Calculated properties

Hf$_3$C$_2$N in #164
functional: MACE-MPA-0 (machine-learned potential)
lowest optical phonon at the zone centre (negative if imaginary): 91.49 cm⁻¹

Na$_2$CdBr$_4$ in #65
functional: MACE-MPA-0 (machine-learned potential)
lowest optical phonon at the zone centre (negative if imaginary): 47.29 cm⁻¹

ordered KNaSe$_{0.5}$Te$_{0.5}$ in #99
functional: DFT (PBEsol)
lowest optical phonon at the zone centre (negative if imaginary): 67.85 cm⁻¹
mean electronic relative permittivity: 4.200
mean lattice thermal conductivity at 300 K: 1.087 W/(m K)
lattice thermal conductivity across the c axis at 300 K: 1.205 W/(m K)
lattice thermal conductivity along the c axis at 300 K: 0.852 W/(m K)
mean lattice thermal conductivity at 300 K with a single isotope of each element: 1.091 W/(m K)

Ga3InS6 in R3
functional: r2SCAN meta-GGA
lowest optical phonon at the zone centre (negative if imaginary): 68.51 cm⁻¹

TaWMo$_2$As$_4$ in #25
functional: PET-MAD-S 1.6 (machine-learned potential)
lowest optical phonon at the zone centre (negative if imaginary): 87.25 cm⁻¹

ZnGaAlS$_2$O$_2$ in #5
functional: MACE-MPA-0 (machine-learned potential)
lowest optical phonon at the zone centre (negative if imaginary): 89.43 cm⁻¹

CoCu$_8$ in #139
functional: PET-OMat-S (machine-learned potential)
lowest optical phonon at the zone centre (negative if imaginary): 145.9 cm⁻¹

Ga$_4$BP$_4$Sb in #160, at 6 GPa
functional: PET-OMAD-S (machine-learned potential)
lowest optical phonon at the zone centre (negative if imaginary): 30.57 cm⁻¹

Ba$_2$RhVO$_6$ in #225
functional: DFT-LDA
lowest optical phonon at the zone centre (negative if imaginary): 138.3 cm⁻¹

Y$_3$ScO in #221
functional: SG4
lowest optical phonon at the zone centre (negative if imaginary): 143.0 cm⁻¹

Na$_2$BaO$_2$ in #164
functional: BEEF-vdW
lowest optical phonon at the zone centre (negative if imaginary): 91.17 cm⁻¹

MgCd$_5$S$_4$Te$_2$ in #1
functional: DFT (PBEsol)
lowest optical phonon at the zone centre (negative if imaginary): 35.76 cm⁻¹

MnHfCl6 in R-3
functional: DFT (PBEsol)
lowest optical phonon at the zone centre (negative if imaginary): 83.66 cm⁻¹

Au2ZnGeS4 in I-42m, no. 121
functional: vdW-DF-cx
lowest optical phonon at the zone centre (negative if imaginary): -39.68 cm⁻¹

Ba$_2$GaNbO$_6$ in #225, -3% biaxial strain in the (111) plane
functional: r2SCAN meta-GGA
lowest optical phonon at the zone centre (negative if imaginary): 128.7 cm⁻¹
mean electronic relative permittivity: 4.710
long-wavelength refractive index (mean over directions): 2.170
birefringence (extraordinary less ordinary index): 0.024

La$_2$AgIn$_3$ in #156, at 4.5 GPa
functional: HSE06 hybrid DFT
lowest optical phonon at the zone centre (negative if imaginary): 84.85 cm⁻¹

LaYCN$_2$O$_2$ in #156, at 10 GPa
functional: SevenNet-l3i5 (machine-learned potential)
lowest optical phonon at the zone centre (negative if imaginary): 98.07 cm⁻¹

Sr$_2$PdPtGe$_6$ in #38
functional: MACE-MPA-0 (machine-learned potential)
lowest optical phonon at the zone centre (negative if imaginary): 64.66 cm⁻¹

Cu2ZnGeSe3Te in Cm, on the lattice of Cu2CdGeSe3Te
functional: r2SCAN meta-GGA
lowest optical phonon at the zone centre (negative if imaginary): 62.36 cm⁻¹

ordered GaMo$_{0.5}$W$_{0.5}$O$_4$F in #115, -0.8% uniaxial strain along [100]
functional: PET-OMat-S+D3(BJ) (machine-learned potential)
lowest optical phonon at the zone centre (negative if imaginary): 48.54 cm⁻¹

RbHgScF6 in P312, -2.4% uniaxial strain along [11-20]
functional: r2SCAN meta-GGA
lowest optical phonon at the zone centre (negative if imaginary): 38.99 cm⁻¹
mean electronic relative permittivity: 2.140
long-wavelength refractive index (mean over directions): 1.463

ordered In$_{0.25}$Al$_{0.75}$P$_{0.5}$As$_{0.5}$ in #160, at 4 GPa
functional: r2SCAN meta-GGA
lowest optical phonon at the zone centre (negative if imaginary): 50.69 cm⁻¹
mean electronic relative permittivity: 8.141
long-wavelength refractive index (mean over directions): 2.853
birefringence (extraordinary less ordinary index): 0.028

EuMn$_2$P$_2$ in #164, on the lattice of EuMn2As2
functional: PET-OMat-S (machine-learned potential)
lowest optical phonon at the zone centre (negative if imaginary): 102.5 cm⁻¹

Cu3Au-type PtCu$_3$, +2.4% biaxial strain in the (001) plane
functional: HSE06 hybrid DFT
lowest optical phonon at the zone centre (negative if imaginary): 125.5 cm⁻¹